Calculated properties

Calculations on C6H4Br2ClN in #14 with r2SCAN+rVV10 shifted to the HSE06 gap yield a refractive index n along [010] at λ = 589 nm of 1.70, a refractive index at 589 nm nearly parallel to a* of 1.99 and a refractive index n for 589 nm light polarised at 4° to the c axis of 2.10.

With r2SCAN+U shifted to the HSE06 gap, we obtain for NaCrTi2O6 in #15 a refractive index n for 589 nm light polarised at 53° to the c axis of 2.03, a refractive index at 589 nm for light polarized at 31° to a of 2.07 and a refractive index n along [010] at λ = 589 nm of 2.08.

With r2SCAN+rVV10 shifted to the HSE06 gap, we obtain for KIn4I5 in #87 an ordinary refractive index at 589 nm of 2.85 and a refractive index n in the crystallographic c direction at λ = 589 nm of 3.08.

With r2SCAN+rVV10 shifted to the HSE06 gap, we obtain for C6H11N3O6 in #2 a refractive index n at 23° from [010] (λ = 589 nm) of 1.44, a refractive index n for 589 nm light polarised at 50° to the c axis of 1.76 and a refractive index n for 589 nm light polarised at 40° to the c axis of 1.80.